Calculated properties

We ran HSE06 with spin-orbit coupling where it matters, at 300 K on GaAl2As3 in P6_3mc, no. 186 and found that its m*_DOS,e (HSE06) is 0.13 m_e.

When NbRhGe in F-43m, no. 216 is calculated with HSE06 with spin-orbit coupling where it matters, at 300 K, the m*_DOS,e (HSE06) is 0.61 m_e.

We ran HSE06 with spin-orbit coupling where it matters, at 300 K on Al2Si5C5N2 in R3m, no. 160 and found that its m*_DOS,e (HSE06) is 0.87 m_e.

We ran HSE06 with spin-orbit coupling where it matters, at 300 K on Ba2SiP4 in I-42d, no. 122 and found that its m*_DOS,e (HSE06) is 1.47 m_e.

We ran HSE06 with spin-orbit coupling where it matters, at 300 K on AlSi4C4N in R3m, no. 160 and found that its m*_DOS,e (HSE06) is 1.20 m_e.

We ran HSE06 with spin-orbit coupling where it matters, at 300 K on stannite Cu2CdSnS4 in I-42m, no. 121 and found that its m*_DOS,e (HSE06) is 0.16 m_e.

We ran HSE06 with spin-orbit coupling where it matters, at 300 K on Si6As8Se3 in P3m1, no. 156 and found that its m*_DOS,e (HSE06) is 0.41 m_e.

We ran HSE06 with spin-orbit coupling where it matters, at 300 K on NaBaP in P-62m, no. 189 and found that its m*_DOS,e (HSE06) is 0.38 m_e.

We ran HSE on LiBeSb in R3m, no. 160 and found that its m*_DOS,e (HSE06) is 2.47 m_e, its electron Fermi-surface complexity factor calculated with the HSE06 hybrid functional is 14.5, its HSE06 conduction-band effective mass in the light-mass direction is 0.29 m_e, its maximum eigenvalue of the electron effective mass tensor at the HSE06 level is 2.78 m_e, its smallest HSE06-calculated vertical energy difference between the electron band and the next band near the CB edge is 0.09 eV and its assured electron complexity factor (HSE06) is 14.5.

When PbS2 in P-3m1, no. 164 is calculated with HSE, the m*_DOS,e (HSE06) is 1.07 m_e, the electron Fermi-surface complexity factor calculated with the HSE06 hybrid functional is 5.8, the HSE06 conduction-band effective mass in the light-mass direction is 0.30 m_e, the maximum eigenvalue of the electron effective mass tensor at the HSE06 level is 0.35 m_e, the smallest HSE06-calculated vertical energy difference between the electron band and the next band near the CB edge is 2.75 eV and the assured electron complexity factor (HSE06) is 1.

We ran HSE06 with spin-orbit coupling where it matters, at 300 K on Hg2SnSiP4 in I-4, no. 82 and found that its m*_DOS,e (HSE06) is 0.09 m_e.

When LuCuZn2Te3Se in R3m (carriers: electrons) is calculated with HSE06 with spin-orbit coupling where it matters, at 300 K, the m*_DOS,e (HSE06) is 1.99 m_e.